DFT results

crystal	space group	system	functional	remark	result
NaLiTe2	P63/mmc	-0.75% biaxial strain in the (0001) plane	PBEsol+D3(BJ)	doubtful	density of states within about 0.2 eV of the Fermi level 0.070 states/eV per atom
HfCr	P-6m2, #187	-	DFT-PBEsol	-	density of states within about 0.2 eV of the Fermi level 0.959 states/eV per atom; mean Fermi velocity 3.173 10⁵ m/s; spin polarisation near the Fermi level 21.70 %; largest spin moment on one atom 2.122 μB
DyPtBi	F-43m	+1.2% biaxial strain in the (001) plane	DFT-PBEsol	-	density of states within about 0.2 eV of the Fermi level 2.876 states/eV per atom; mean Fermi velocity 0.524 10⁵ m/s; spin polarisation near the Fermi level -93.14 %; largest spin moment on one atom 4.694 μB; energy relative to the unstrained cell -1.750 meV/atom; mean in-plane stress, positive in tension 1.685 GPa
Ge2C	P3m1	-	DFT-PBE	-	density of states within about 0.2 eV of the Fermi level 0.221 states/eV per atom